Simulation summary

According to DFT (r2SCAN), the (101) facet of Ti-Ru-Zn compound Ti₅Ru₄Zn (space group P4/mmm, no. 123) (9.0 Å slab) has a mean nearest-neighbour (NN) spacing of 2.542 Å, an extent of the slab's atomic coordinates along the surface normal of 8.028 Å and a min. internuclear distance of 2.426 Å. At the hybrid DFT (HSE06) level, a (001)-oriented Tl₂ReCl₂Br₄ surface (space group C2/m, no. 12) (5.9 Å slab) (remark: not the ground state) shows a mean nearest-neighbour (NN) spacing of 2.617 Å, an extent of the slab's atomic coordinates along the surface normal of 2.946 Å and a min. internuclear distance of 2.353 Å. According to DFT (r2SCAN), the (101̄0) facet of Mg-Au-Cu-Sn compound Mg₂Au₄CuSn (space group R3̄m, no. 166) (5.3 Å slab) has a mean nearest-neighbour (NN) spacing of 2.685 Å, an extent of the slab's atomic coordinates along the surface normal of 5.185 Å and a min. internuclear distance of 2.567 Å. At the DFT (PBEsol) level, the (112̄0) facet of Co-Ni-Al compound Co₃NiAl₃ (space group R3m, no. 160) (6.6 Å slab) shows a mean nearest-neighbour (NN) spacing of 2.358 Å, an extent of the slab's atomic coordinates along the surface normal of 5.820 Å and a min. internuclear distance of 2.287 Å. At the DFT (r2SCAN) level, the (112̄0) facet of Ru-Rh-Ni compound Ru₄RhNi (space group P3m1, no. 156) (5.3 Å slab) (remark: doubtful) shows a mean nearest-neighbour (NN) spacing of 2.515 Å, an extent of the slab's atomic coordinates along the surface normal of 3.951 Å and a min. internuclear distance of 2.404 Å. According to DFT (r2SCAN), the (112̄0) facet of Mg-Sc-Au-In compound MgSc₂Au₄In (space group R3̄m, no. 166) (4.7 Å slab) has a mean nearest-neighbour (NN) spacing of 2.781 Å, an extent of the slab's atomic coordinates along the surface normal of 2.787 Å and a min. internuclear distance of 2.713 Å. According to hybrid DFT (HSE06), the (010) surface of Zr2N2O (space group C2/m) (6.4 Å film) has a mean nearest-neighbour (NN) spacing of 2.056 Å, an extent of the slab's atomic coordinates along the surface normal of 4.750 Å and a min. internuclear distance of 2.004 Å. According to DFT (PBEsol), a (010) thin film of magnesium palladium fluoride MgPdF₄ (~13 Å thick ({110} of the parent tetragonal lattice), outermost F replaced by Br) has a mean nearest-neighbour (NN) spacing of 2.077 Å, a distance between the outermost atomic planes of 14.06 Å and a distance from a substituted site to the nearest host atom in the film of 2.602 Å. According to DFT (r2SCAN), the (101̄0) facet of hafnium aluminum arsenide Hf₆AlAs₂ (space group P6̄2m, no. 189) (6.3 Å slab) has a mean nearest-neighbour (NN) spacing of 2.729 Å, an extent of the slab's atomic coordinates along the surface normal of 4.534 Å and a min. internuclear distance of 2.683 Å. According to DFT (PBEsol), a (111) film of Ir6Al2B (about 9 Å thick (on the ordered crystal's own axes), with Cd for the outermost Al) has a mean nearest-neighbour (NN) spacing of 2.195 Å, a distance between the outermost atomic planes of 7.585 Å and a distance from a substituted site to the nearest host atom in the film of 2.812 Å. At the r2SCAN+D3(BJ) level, a 2D form of tantalum tin sulfide TaSn₃S₈ (space group C2/m, no. 12) (1-layer slab) shows a mean nearest-neighbour (NN) spacing of 2.515 Å, a distance between the outermost atomic planes of 3.038 Å, a lattice parameter a of 3.578 Å and a lattice parameter b of 12.83 Å. At the DFT (PBEsol) level, the (110) facet of V-Mn-Ga compound VMnGa (space group I4mm, no. 107) (12.6 Å slab) shows a mean nearest-neighbour (NN) spacing of 2.369 Å, an extent of the slab's atomic coordinates along the surface normal of 11.07 Å and a min. internuclear distance of 2.173 Å. At the DFT (r2SCAN) level, the (100) facet of strontium indium nitride SrInN (space group P4/nmm, no. 129) (7.7 Å slab) shows a mean nearest-neighbour (NN) spacing of 2.190 Å, an extent of the slab's atomic coordinates along the surface normal of 6.287 Å and a min. internuclear distance of 2.028 Å. At the DFT (r2SCAN) level, the (110) facet of V-Fe-Al compound V₄Fe₅Al (space group P4/mmm, no. 123) (4.0 Å slab) (remark: doubtful) shows a mean nearest-neighbour (NN) spacing of 2.415 Å, an extent of the slab's atomic coordinates along the surface normal of 3.017 Å and a min. internuclear distance of 2.377 Å. At the DFT (PBEsol) level, a (100) thin film of Sr-Mg-Pt-Ga compound SrMg₂PtGa (~9 Å thick, outermost Ga replaced by Si) shows a mean nearest-neighbour (NN) spacing of 2.662 Å, a distance between the outermost atomic planes of 6.560 Å and a distance from a substituted site to the nearest host atom in the film of 2.316 Å. At the DFT (r2SCAN) level, the (110) facet of barium calcium ruthenium oxide Ba₂CaRuO₆ (space group Fm3̄m, no. 225) (5.9 Å slab) (remark: not the ground state) shows a mean nearest-neighbour (NN) spacing of 2.094 Å, an extent of the slab's atomic coordinates along the surface normal of 5.005 Å and a min. internuclear distance of 1.772 Å.